Calculated properties

Rh<sub>2</sub>SrSiAs (#107), (100) face, film thickness 4.1 Å by r2SCAN+D3(BJ) (remark: doubtful) → density of states within about 0.2 eV of the Fermi energy 0.504 states/eV per atom
FeMn<sub>4</sub>Ge<sub>3</sub> (#162), neutral manganese self-interstitial (Mn<sub>i</sub>), 32-atom simulation cell by HSE03 → density of states within about 0.4 eV of the Fermi energy 0.400 states/eV per atom, spin polarization P close to the Fermi level -36.71 %, cell spin magnetic moment 67.28 Bohr magnetons, largest local magnetic moment (spin contribution) 3.805 Bohr magnetons
SnGe11 (Pmm2), neutral Ge interstitial, 24-atom cell by DFT-r2SCAN → density of states within about 0.4 eV of the Fermi energy 0.256 states/eV per atom
Zn<sub>3</sub>S<sub>2</sub>Se (#36) by HSE12s → computed E<sub>g</sub> 3.05 eV